First-principles data

cyclic CH(SiCl₃)CHCHCHCH adsorbed on the Si-terminated HfSi(210) surface (lattice parameters b < c < a) | r2SCAN+rVV10//rev-vdW-DF2 (remark: the same calculation in rev-vdW-DF2 missed its lab check on binding energies) | harmonic free energy of adsorption at 10 Pa (200 °C): 0.14 eV | harmonic free energy of adsorption at 10 Pa (300 °C): 0.41 eV | harmonic free energy of adsorption at 10 Pa (400 °C): 0.69 eV